Calculated properties

When an O atom (bonded to 1 In, 1 Ga and 2 Zn; 2.91 Å from the defect) at interstitial H (charge -1; as H on metal; nearest metals Zn at 1.6 Å, Zn at 1.8 Å, Ga at 3.0 Å, Zn at 3.4 Å and Zn at 3.4 Å) in amorphous InGaZnO4 (cooled at 3 K/ps) is calculated with HSE06 on r2SCAN geometries (remark: such values missed their lab check; a learned potential made the glass; usually not the lowest form at this charge; includes a lasting rearrangement of the glass), the ¹⁷O QCC (C_Q) is -2.94 MHz.